V_O–W_Hf in monoclinic HfO2 [P21/c, monoclinic] (charge -2, spin 1, on the O site with 3 Hf at a mean 2.08 Å, about C1 symmetry, nucleus: W with 4 O at 2.06 to 2.18 Å and 2 Hf at 2.75 to 2.77 Å, part of the defect and with the most spin) was studied in DD-PBE0 on HSE06 geometries (remark: transition-metal guests' couplings missed their lab check; the ground state is unsure; much of the isotropic part may be the PAW potential's error; the PAW potential made test molecules' isotropic parts too large; the orbital term is left out, and may be large; the isotropic part lacks core polarization), where its ¹⁸³W Fermi contact coupling a_iso equals -95.2 MHz.
Within PBEsol on HSE06 geometries, W on Zr's site in monoclinic ZrO2 [P21/c] (charge -1, spin 3/2, about C1 symmetry, nucleus: W with 6 O at 2.03 to 2.23 Å, part of the defect and with the most spin) (remark: transition-metal guests' couplings missed their lab check; much of the isotropic part may be the PAW potential's error; the PAW potential made test molecules' isotropic parts too large; the orbital term is left out, and may be large; the isotropic part lacks core polarization) is found to have a ¹⁸³W Fermi contact coupling a_iso of -87.0 MHz.